| Compound | Symmetry | Case | Method | Remark | Surface formation energy [J m⁻²] | experiment |
|---|---|---|---|---|---|---|
| zinc-blende InP | F-43m, #216 | (311) face | r2SCAN | may be polar | 0.90 | InP (F-43m): surface energy = 0.86 J/m² ((110) face, fracture surface energy) |